Relaxed structures from a DFT study of these cases:
- the reaction Zn(Me2amd)* + Cl* + H(Me2amd)(g) → Zn(Me2amd)2* + HCl(g) (Me2amd = N,N'-dimethylacetamidinate) at a top Zn atom (originally bonded to 4 Cl) on δ-ZnCl2(100)
- the reaction Zn(Me2amd)2* → Zn vacancy + Zn(Me2amd)2(g) (Me2amd = N,N'-dimethylacetamidinate) at a top Zn atom (originally bonded to 4 Cl) on δ-ZnCl2(100)
- the reaction Zn* + 2 Cl* → Zn vacancy + ZnCl2(g) at a top Zn atom (originally bonded to 4 Cl) on δ-ZnCl2(100)
- the reaction Zn* + 2 Cl* + 2 H(Me2amd)(g) → Zn vacancy + Zn(Me2amd)2(g) + 2 HCl(g) (Me2amd = N,N'-dimethylacetamidinate) at a top Zn atom (originally bonded to 4 Cl) on δ-ZnCl2(100)
- the vacancy left by removing a top Zn atom (originally bonded to 4 Cl) and 2 Cl on δ-ZnCl2(100)
- the etch reaction ZnCl2(s) + 2 H(Me2amd)(g) → Zn(Me2amd)2(g) + 2 HCl(g) (Me2amd = N,N'-dimethylacetamidinate) of bulk ZnCl2 (Pna21)
- a top Zn atom (originally bonded to 4 Cl) carrying 1 Me2amd (the surface has 1 Cl fewer; Me2amd = N,N'-dimethylacetamidinate) on δ-ZnCl2(100)
- a top Zn atom (originally bonded to 4 Cl) carrying 2 Me2amd (the surface has 2 Cl fewer; Me2amd = N,N'-dimethylacetamidinate) on δ-ZnCl2(100)

They can include metastable forms and reference structures, such as a clean host or a free molecule. Learned potentials proposed many of the starting structures, and made any amorphous part.

A slab (C8Cl46H18N4Zn24), relaxed in r2SCAN+rVV10 with the first 25 atoms held:
100
Lattice="14.2558 0 0 6.3256 12.7756 0 0 0 30" pbc="T T F"
Cl 6.195 4.799 6
Cl 2.006 2.344 6.452
Cl 12.91 4.214 7.251
Cl 17.442 6.959 7.283
Cl 15.6 10.086 7.442
Zn 5.166 5.854 7.519
Cl 10.482 6.869 7.508
Cl 8.412 10.094 7.647
Cl 7.174 0.684 7.755
Zn 14.795 3.113 7.762
Cl 14.066 0.387 8.644
Zn 17.054 8.763 8.643
Zn 15.07 12.024 8.582
Zn 12.102 5.801 8.713
Zn 9.831 8.683 8.748
Cl 10.554 0.621 8.873
Cl 4.771 3.65 9.021
Cl 8.427 3.988 9.052
Cl 6.236 7.026 9.148
Cl 18.858 10.069 9.106
Zn 7.963 11.846 9.054
Zn 6.776 2.445 9.185
Cl 13.71 7.322 9.242
Cl 11.514 10.148 9.256
Cl 3.399 0.429 9.473
Zn 18.574 12.207 9.769
Cl 15.359 3.509 9.915
Zn 7.927 5.904 10.159
Zn 3.115 2.53 10.259
Cl 11.495 4.425 10.412
Zn 13.218 9.236 10.443
Cl 16.601 7.697 10.626
Cl 14.691 11.025 10.595
Cl 9.342 7.604 10.685
Cl 7.579 10.757 11.026
Cl 6.274 1.238 11.052
Cl 18.834 12.553 12.015
Cl 7.138 5.184 12.172
Cl 9.407 2.136 12.298
Cl 14.507 5.695 12.262
Cl 5.476 8.419 12.254
Zn 12.414 4.903 12.424
Cl 3.546 2.972 12.46
Zn 17.508 8.178 12.635
Cl 13.236 9.022 12.72
Zn 8.679 11.312 12.934
Cl 10.89 11.599 12.854
Zn 7.318 1.56 13.014
Cl 10.933 6.325 13.37
Cl 16.488 9.998 13.521
Cl 12.648 3.015 13.649
Cl 1.325 0.306 13.895
Zn 18.132 11.492 13.916
Cl 8.605 9.288 14.043
Zn 10.578 2.329 14.214
Cl 17.455 6.493 14.17
Zn 7.718 4.843 14.343
Zn 6.468 8.586 14.258
Cl 13.763 12.482 14.266
Zn 2.84 1.948 14.394
Zn 15.357 5.598 14.361
Zn 12.199 7.935 14.408
Cl 6.41 2.983 14.528
Zn 11.702 11.61 15.06
Cl 10.937 0.353 15.299
Cl 15.544 3.563 15.282
Cl 5.383 10.362 15.261
Cl 9.552 4 15.444
Cl 6.765 6.63 15.46
Cl 13.978 6.895 15.606
H 9.717 7.143 15.688
H 4.15 3.95 15.901
N 3.927 1.873 16.004
N 11.225 8.544 15.965
N 10.231 12.347 16.195
N 12.597 10.341 16.325
H 9.407 10.436 16.332
C 10.294 7.563 16.507
H 14.275 11.561 16.552
C 4.161 3.164 16.652
C 3.911 0.785 16.759
C 11.949 9.29 16.803
H 10.794 6.733 17.02
C 9.597 11.286 16.983
H 5.139 3.188 17.139
H 9.578 8.024 17.196
C 13.613 10.961 17.171
H 3.389 3.401 17.389
H 8.634 11.618 17.379
H 14.225 10.214 17.68
H 10.207 10.93 17.823
H 13.176 11.625 17.93
C 3.873 0.941 18.258
C 12.053 8.909 18.254
H 12.836 8.153 18.365
H 2.922 1.378 18.576
H 4.655 1.63 18.576
H 11.127 8.464 18.609
H 10.338 12.772 18.771
H 12.305 9.756 18.886

A slab (C8Cl46H18N4Zn24), relaxed in r2SCAN+rVV10 with the first 25 atoms held:
100
Lattice="14.2558 0 0 6.3256 12.7756 0 0 0 30" pbc="T T F"
Cl 6.195 4.799 6
Cl 2.006 2.344 6.452
Cl 12.91 4.214 7.251
Cl 17.442 6.959 7.283
Cl 15.6 10.086 7.442
Zn 5.166 5.854 7.519
Cl 10.482 6.869 7.508
Cl 8.412 10.094 7.647
Cl 7.174 0.684 7.755
Zn 14.795 3.113 7.762
Cl 14.066 0.387 8.644
Zn 17.054 8.763 8.643
Zn 15.07 12.024 8.582
Zn 12.102 5.801 8.713
Zn 9.831 8.683 8.748
Cl 10.554 0.621 8.873
Cl 4.771 3.65 9.021
Cl 8.427 3.988 9.052
Cl 6.236 7.026 9.148
Cl 18.858 10.069 9.106
Zn 7.963 11.846 9.054
Zn 6.776 2.445 9.185
Cl 13.71 7.322 9.242
Cl 11.514 10.148 9.256
Cl 3.399 0.429 9.473
Zn 18.573 12.2 9.717
Cl 15.336 3.546 9.909
Zn 3.089 2.539 10.227
Zn 7.931 5.898 10.176
Zn 13.208 9.216 10.445
Cl 11.398 4.572 10.479
Cl 16.69 7.628 10.607
Cl 14.729 10.959 10.593
Cl 9.364 7.588 10.698
Cl 7.719 10.756 11.024
Cl 6.295 1.327 11.163
Cl 18.623 12.595 11.939
Cl 7.178 5.169 12.194
Cl 14.395 5.887 12.24
Cl 5.736 8.383 12.187
Cl 9.203 2.222 12.447
Cl 3.404 3.016 12.446
Zn 12.318 5.056 12.483
Zn 17.8 8.016 12.525
Cl 12.742 9.086 12.652
Zn 8.732 11.524 12.921
Zn 7.032 1.593 13.342
Cl 10.802 12.278 13.397
H 15.59 12.507 13.41
Cl 0.961 0.429 13.461
Cl 12.61 3.079 13.513
Cl 16.845 9.807 13.535
H 14.31 11.312 13.499
Cl 10.883 6.295 13.751
Cl 8.856 9.443 13.909
Zn 18.412 11.425 13.885
Cl 3.36 6.315 14.013
C 14.859 12.055 14.084
Zn 2.25 2.154 14.207
Zn 10.598 2.283 14.181
Zn 6.771 8.593 14.169
Zn 15.418 5.789 14.253
Zn 7.68 4.766 14.389
N 7.601 0.256 14.621
Cl 6.018 3.233 14.598
Zn 12.214 7.888 14.628
H 15.389 11.523 14.869
H 12.662 11.031 15.004
Cl 11.502 0.432 15.244
Cl 5.692 10.354 15.21
Cl 15.359 3.806 15.298
Cl 7.016 6.718 15.447
Cl 9.419 3.774 15.545
Cl 14.184 7.122 15.595
H 13.807 9.831 15.556
C 12.852 10.3 15.797
Zn 10.998 12.489 15.764
C 7.439 0.392 15.948
N 11.823 9.288 15.879
Cl 3.069 1.349 16.153
H 10.003 7.609 16.297
N 6.243 0.691 16.412
C 10.68 9.631 16.469
H 15.731 12.449 16.502
H 8.731 8.742 16.78
H 12.95 10.821 16.753
N 10.384 10.889 16.765
C 8.572 0.224 16.919
C 9.786 8.501 16.881
H 8.274 11.065 17.02
H 8.952 1.215 17.189
C 9.203 11.124 17.599
C 6.109 1.175 17.779
H 14.564 12.516 17.836
H 5.15 1.682 17.874
H 9.977 8.261 17.931
H 6.89 1.893 18.036
H 9.257 12.125 18.023
H 9.144 10.414 18.425
H 6.136 0.36 18.513

A slab (C8Cl46H18N4Zn24), relaxed in r2SCAN+rVV10 with the first 25 atoms held:
100
Lattice="14.2558 0 0 6.3256 12.7756 0 0 0 30" pbc="T T F"
Cl 6.195 4.799 6
Cl 2.006 2.344 6.452
Cl 12.91 4.214 7.251
Cl 17.442 6.959 7.283
Cl 15.6 10.086 7.442
Zn 5.166 5.854 7.519
Cl 10.482 6.869 7.508
Cl 8.412 10.094 7.647
Cl 7.174 0.684 7.755
Zn 14.795 3.113 7.762
Cl 14.066 0.387 8.644
Zn 17.054 8.763 8.643
Zn 15.07 12.024 8.582
Zn 12.102 5.801 8.713
Zn 9.831 8.683 8.748
Cl 10.554 0.621 8.873
Cl 4.771 3.65 9.021
Cl 8.427 3.988 9.052
Cl 6.236 7.026 9.148
Cl 18.858 10.069 9.106
Zn 7.963 11.846 9.054
Zn 6.776 2.445 9.185
Cl 13.71 7.322 9.242
Cl 11.514 10.148 9.256
Cl 3.399 0.429 9.473
Zn 18.573 12.199 9.717
Cl 15.335 3.548 9.909
Zn 3.087 2.539 10.226
Zn 7.932 5.899 10.176
Zn 13.207 9.215 10.446
Cl 11.393 4.581 10.483
Cl 16.696 7.62 10.603
Cl 14.731 10.956 10.592
Cl 9.361 7.592 10.699
Cl 7.716 10.768 11.031
Cl 6.297 1.326 11.163
Cl 18.641 12.598 11.937
Cl 7.183 5.17 12.194
Cl 14.393 5.894 12.242
Cl 5.742 8.38 12.185
Cl 9.209 2.221 12.441
Cl 3.399 3.012 12.447
Zn 12.316 5.063 12.487
Zn 17.806 8.009 12.52
Cl 12.729 9.089 12.65
Zn 8.735 11.525 12.93
Zn 7.041 1.592 13.339
Cl 10.804 12.284 13.401
H 15.601 12.504 13.402
Cl 0.963 0.42 13.501
Cl 12.611 3.084 13.513
Cl 16.851 9.807 13.519
H 14.313 11.317 13.484
Cl 10.882 6.296 13.761
Cl 8.859 9.438 13.906
Zn 18.421 11.422 13.879
Cl 3.36 6.315 14.015
C 14.867 12.052 14.073
Zn 2.252 2.157 14.217
Zn 10.601 2.282 14.18
Zn 6.775 8.588 14.169
Zn 15.417 5.793 14.255
Zn 7.685 4.764 14.389
N 7.617 0.255 14.617
Cl 6.023 3.232 14.591
Zn 12.209 7.895 14.633
H 15.396 11.512 14.854
H 12.668 11.038 15.005
Cl 11.507 0.429 15.239
Cl 5.689 10.344 15.211
Cl 15.352 3.81 15.3
Cl 7.024 6.715 15.449
Cl 9.419 3.764 15.547
Cl 14.184 7.13 15.594
H 13.808 9.833 15.557
C 12.855 10.307 15.798
Zn 11.014 12.506 15.77
C 7.458 0.39 15.945
N 11.822 9.299 15.88
Cl 3.099 1.38 16.162
H 9.997 7.626 16.301
N 6.265 0.702 16.409
C 10.68 9.647 16.469
H 15.739 12.417 16.49
H 8.728 8.764 16.779
H 12.955 10.828 16.754
N 10.388 10.907 16.764
C 8.589 0.199 16.914
C 9.782 8.521 16.883
H 8.279 11.101 17.01
H 8.983 1.18 17.198
C 9.206 11.148 17.594
C 6.14 1.201 17.772
H 14.575 12.483 17.826
H 5.198 1.741 17.857
H 9.97 8.283 17.934
H 6.943 1.894 18.028
H 9.267 12.146 18.023
H 9.136 10.434 18.416
H 6.133 0.391 18.514

A slab (C8Cl46H18N4Zn24), relaxed in r2SCAN+rVV10 with the first 25 atoms held:
100
Lattice="14.2558 0 0 6.3256 12.7756 0 0 0 30" pbc="T T F"
Cl 6.195 4.799 6
Cl 2.006 2.344 6.452
Cl 12.91 4.214 7.251
Cl 17.442 6.959 7.283
Cl 15.6 10.086 7.442
Zn 5.166 5.854 7.519
Cl 10.482 6.869 7.508
Cl 8.412 10.094 7.647
Cl 7.174 0.684 7.755
Zn 14.795 3.113 7.762
Cl 14.066 0.387 8.644
Zn 17.054 8.763 8.643
Zn 15.07 12.024 8.582
Zn 12.102 5.801 8.713
Zn 9.831 8.683 8.748
Cl 10.554 0.621 8.873
Cl 4.771 3.65 9.021
Cl 8.427 3.988 9.052
Cl 6.236 7.026 9.148
Cl 18.858 10.069 9.106
Zn 7.963 11.846 9.054
Zn 6.776 2.445 9.185
Cl 13.71 7.322 9.242
Cl 11.514 10.148 9.256
Cl 3.399 0.429 9.473
Zn 18.571 12.202 9.751
Cl 15.382 3.553 9.907
Zn 7.92 5.897 10.173
Zn 3.117 2.519 10.285
Zn 13.282 9.261 10.361
Cl 11.427 4.713 10.621
Cl 16.619 7.655 10.594
Cl 14.768 10.988 10.602
Cl 9.331 7.593 10.705
Cl 6.261 1.235 11.046
Cl 7.576 10.747 10.998
Cl 18.708 12.514 12.008
Cl 7.05 5.124 12.145
Cl 5.554 8.447 12.174
Cl 9.343 2.088 12.298
Cl 14.468 5.82 12.308
Cl 3.398 2.823 12.536
Cl 12.54 9.154 12.493
Zn 17.612 8.101 12.565
Zn 12.345 5.141 12.672
Zn 8.524 11.336 12.967
Zn 7.298 1.355 13.064
Cl 10.61 12.174 13.136
Cl 16.506 9.831 13.535
Cl 12.616 3.105 13.68
Cl 0.988 0.269 13.834
Cl 3.454 6.312 13.949
Cl 8.669 9.236 13.882
Zn 18.113 11.388 13.905
Cl 13.856 12.154 14.042
Cl 11.235 6.493 14.124
Zn 10.586 2.26 14.159
Zn 6.541 8.507 14.186
Zn 7.583 4.694 14.303
Zn 15.58 5.557 14.263
Zn 2.796 1.627 14.435
Cl 6.242 2.841 14.487
Zn 12.717 8.25 14.569
Cl 5.398 10.246 15.219
Zn 11.629 11.685 15.209
Cl 10.969 0.292 15.268
Cl 15.74 3.608 15.297
Cl 9.427 3.866 15.39
Cl 6.874 6.597 15.431
Cl 14.51 7.161 15.535
N 12.289 9.734 15.843
N 3.263 1.006 16.23
H 14.313 10.086 16.305
N 10.223 10.496 16.309
H 8.246 11.133 16.302
N 5.505 0.463 16.421
C 11.048 9.535 16.49
H 7.552 0.095 16.576
H 1.211 0.752 16.557
H 9.99 7.716 16.773
C 13.386 9.867 16.834
C 4.451 1.107 16.866
H 8.454 9.471 16.886
C 8.891 10.473 16.878
H 7.11 1.747 16.963
C 6.794 0.704 17.061
C 2.084 1.11 17.103
C 10.772 8.294 17.277
H 1.861 2.125 17.439
H 11.656 7.664 17.361
H 13.54 8.961 17.426
H 13.172 10.695 17.517
H 8.921 10.844 17.907
H 2.204 0.472 17.983
H 5.429 2.621 17.998
H 6.772 0.453 18.127
C 4.572 1.953 18.107
H 3.686 2.556 18.276
H 10.403 8.533 18.276
H 4.759 1.341 18.993
